Calculations on CaV4O4(PO4)4 (P-1) with r2SCAN+U yield a formation energy per atom of -2.49 eV/atom.